Simulation summary

Task: estimate the HSE06 on r2SCAN geometries result for a Ga atom (with a share of the trapped electrons; neighbours O at 1.89, 1.96, 1.97 and 2.17 Å; nearest metal Ga at 2.78 Å; 1.66 Å from the defect) at an O vacancy (charge 0; the missing O was bonded to 3 Ga; nearest metals Ga at 1.4 Å, Ga at 1.7 Å, Ga at 2.5 Å, Ga at 3.3 Å and Ga at 3.4 Å) in Ga₂O₃ with an amorphous structure (remark: such values missed their lab check; a learned potential made the glass).
Answer: quadrupole coupling C_Q of ⁷¹Ga -11.5 MHz and field-gradient asymmetry η 0.77

Task: estimate the DD-r2SCAN result for a Cr-for-Ga substitution (Cr_Ga) in GaAs (ground-state structure at each charge state q).
Answer: transition level above valence band (0/-1) 0.73 eV, pressure coefficient of the transition level's height above the valence band (0/-1) 14 meV/GPa and pressure coefficient of the transition level's depth below the conduction band (0/-1) 99 meV/GPa
Experimentally, GaAs (F-43m) has a defect level above the valence band of 0.79 eV (for Cr, single acceptor).

Task: estimate the HSE06 on r2SCAN geometries result for Si₃Ge (P-4m2) with a substitutional Bi concentration of 3.8×10²⁰/cm³ (1.04% of Si lattice sites) (ordered (non-random) alloy, ordered array of neutral dopants, site adjacent to 2 Si and 2 Ge atoms, undoped-host r2SCAN cell, site point group C2v, SOC off) (remark: not checked against measurements; another form is close in energy, and other methods may prefer it).
Answer: energy of the conduction valley at 0.33 of the way from Γ to Z relative to the band edge (undoped host) 0.180 eV and change on doping in the energy of the conduction valley at 0.33 of the way from Γ to Z relative to the band edge -0.019 eV

Task: estimate the rev-vdW-DF2 result for Al(N(CH3)2)2(Me-amd) adsorbed on Al/Cu-terminated θ-CuAl2(101) (Me-amd: N,N'-dimethylacetamidinate).
Answer: zero-point energy change on adsorption 0.12 eV, net Bader charge on the adsorbate -0.50 e, work function change on adsorption (one adsorbate per 1.88 nm²) -1.42 eV and highest harmonic wavenumber of the adsorbate 3082 cm-1